Task: estimate the DFT-PBEsol result for randomly placed Si vacancies in ScSi (Cmcm) (6.2 per 100 lattice sites, or 12% of the Si sites, begun with parallel moments) (remark: from only two cells; relaxed without spin).
Answer: DOS at E_F 0.66 states/(eV atom)

Q: What does DFT-PBEsol give for an isolated 1 nm thick (111) slab of Ni (Fm3̄m) (5-atomic-layer-thick film)?
A: The DOS at E_F is 1.75 states/(eV atom).

Task: estimate the LDA on PBEsol geometries result for carbon atoms inserted at random interstitial positions in CoSi (P2₁3) (c = 6.2/100 per lattice site, FM starting guess) (remark: the interstitials may not be on their most stable site; a cell changed shape, which a film might not allow; not fully relaxed).
Answer: DOS at E_F 0.35 states/(eV atom)

Task: estimate the PBEsol on rescaled r2SCAN geometries result for an isolated 0.63 nm thick (112̄0) slab of Pd₂Al₃ (P3̄m1) (3-atomic-layer-thick film).
Answer: DOS at E_F 0.428 states/(eV atom)